Calculated properties

## InAlTeO6 (P-31c)
r2SCAN results
elastic stiffness C11: 351 GPa
elastic stiffness C12: 140 GPa
elastic stiffness C13: 109 GPa
elastic stiffness C33: 239 GPa
elastic stiffness C44: 87.2 GPa
elastic stiffness C15: 9.4 GPa

## tetragonal ZrSb4O12 (I4/mmm)
r2SCAN results
effective mass of electrons in the (001) plane: 0.47 m_0
me* along c: 0.34 m_0